DFT results

With HISS+SOC, we obtain for LaNi3Cu2 (P6/mmm) a calculated E<sub>gap</sub> of 0.0 eV. As measured, it has a band gap of 0 eV (Haucke compound, a metal, no gap).
With DFT-HSE06, we obtain for ZnNbPt2 (P4/mmm) a calculated E<sub>gap</sub> of 0.0 eV.
Calculations on Zn<sub>3</sub>S<sub>2</sub>Te (I-4m2) (-1.5% strain along [001], no Poisson relaxation) with DD-RSH-CAM yield a calculated E<sub>gap</sub> of 2.6 eV.
With N12-SX, we obtain for Cd<sub>2</sub>SSe (I4<sub>1</sub>/amd) (at 2 GPa) a calculated E<sub>gap</sub> of 0.5 eV.
With GW (G₀W₀@r²SCAN), we obtain for zincblende CdSe (F-43m) a calculated E<sub>gap</sub> of 1.5 eV. Experiment gives it a band gap of 1.67 eV (zincblende).
With MS1, we obtain for the tin lead silicide Sn<sub>3</sub>Pb<sub>3</sub>Si<sub>2</sub> (P3m1) (+1% biaxial strain parallel to (0001), zero out-of-plane strain) a calculated E<sub>gap</sub> of 0.0 eV.
With DFT-HSE06, we obtain for Si (C2/m) (at 2 GPa) a calculated E<sub>gap</sub> of 0.8 eV. When Si (phase not stated) at ambient pressure is measured, the band gap is 1.12 eV (near room temperature).
With DD-RSH-CAM, we obtain for Au<sub>2</sub>AsPO<sub>8</sub> (C2) (ε_[010] = +2.4%, uniaxial) a calculated E<sub>gap</sub> of 5.4 eV.
With DFT-HSE06, we obtain for Zr<sub>3</sub>GeO<sub>8</sub> (I-42m) (sheared by +2.25% between the [001] and [110] axes) a calculated E<sub>gap</sub> of 5.7 eV.
With DFT-PBEsol, we obtain for the indium gallium selenide InGaSe<sub>2</sub> (C2/c) (fixed InGaS<sub>2</sub> cell) a calculated E<sub>gap</sub> of 0.0 eV.
Calculations on the Ta-Pt compound TaPt<sub>2</sub> (Immm) (at 6 GPa) with DFT-r2SCAN yield a calculated E<sub>gap</sub> of 0.0 eV.
With B1WC, we obtain for Rb<sub>2</sub>Mg<sub>2</sub>AsSb (P4mm) a calculated E<sub>gap</sub> of 1.7 eV.